{"compound": "ZrTiWTe6", "space_group": "P-31c", "method": "mTASK", "D(E) averaged from about 0.4 eV below to about 0.4 eV above EF [states/eV per atom]": 0.529}
{"compound": "Rb3N", "space_group": "Pm-3m", "method": "GGA-PBEsol", "density ρ [g cm⁻³]": 2.280, "avg. NN distance rNN [Å]": 2.909, "lattice constant a [Å]": 5.818, "average Rb-site bond length (2 nearest neighbors) [Å]": 2.909}
{"compound": "Ru2LaScO6", "space_group": "C2/m", "method": "GGA-PBEsol", "atomic volume [Å³ per atom]": 11.6}
{"compound": "MgCaS2", "space_group": "Pmmn", "method": "HSE06", "theoretical minimum direct energy gap [eV]": 3.002}
{"compound": "AgMn2Hf3", "space_group": "P4/mmm", "system": "under 10 GPa", "method": "r²SCAN", "lattice constant a [Å]": 3.099, "cell parameter along the c axis [Å]": 9.944, "density ρ [g cm⁻³]": 13.10, "avg. NN distance rNN [Å]": 2.682, "shortest Hf–neighbor distance in the first coordination shell [Å]": 2.611, "largest Hf–ligand distance in the first coordination shell [Å]": 3.099}
{"compound": "Al2Ga2B3As7", "space_group": "R3m", "system": "(0001) plane strained biaxially by +1.5%", "method": "HSE06", "atomic volume [Å³ per atom]": 19.2}
{"compound": "GeC", "space_group": "P6_3/mmc", "system": "ε_[0001] = -2.4%, uniaxial", "method": "vdW-DF2", "remark": "without LO-TO splitting", "ω_max(Γ) [cm⁻¹]": 779}
{"compound": "CaGe2P2", "space_group": "R-3m", "system": "constrained to the SrGe2P2 lattice", "method": "BEEF-vdW", "D(E) averaged from about 0.2 eV below to about 0.2 eV above EF [states/eV per atom]": 0.052}
{"compound": "SbTlF6", "space_group": "R-3", "method": "HSE06", "theoretical Eg [eV]": 5.56}
{"compound": "GaNi2RhSc4", "space_group": "R-3m", "system": "constrained to the Sc4RhPd2Ga lattice", "method": "GGA-PBEsol", "D(E) averaged from about 0.2 eV below to about 0.2 eV above EF [states/eV per atom]": 0.652}
{"compound": "CoHgF2", "space_group": "R-3m", "system": "spins up-up-down-down", "method": "vdW-DF2", "net magnetic moment μ [μB per atom]": 0.00}
{"compound": "Pb4Ge3Sn", "space_group": "Amm2", "system": "at 1 GPa", "method": "r²SCAN", "D(E) averaged from about 0.2 eV below to about 0.2 eV above EF [states/eV per atom]": 0.180}
{"compound": "Sn3Ti2", "space_group": "Fdd2", "method": "GGA-PBEsol", "atomic volume [Å³ per atom]": 20.7}
{"compound": "AgBSi4N4", "space_group": "P-43m", "method": "PET-OMAD-S (machine-learned potential)", "remark": "without LO-TO splitting", "ω_max(Γ) [cm⁻¹]": 1251}
{"compound": "Ni8RhV2", "space_group": "C2/m", "method": "GGA-PBEsol", "remark": "without LO-TO splitting", "ω_max(Γ) [cm⁻¹]": 283}
{"compound": "BaSrO4", "space_group": "C2", "system": "constrained to the SrCaO4 lattice", "method": "r²SCAN", "avg. NN distance rNN [Å]": 1.773, "average Ba-site bond length (8 nearest neighbors) [Å]": 2.624}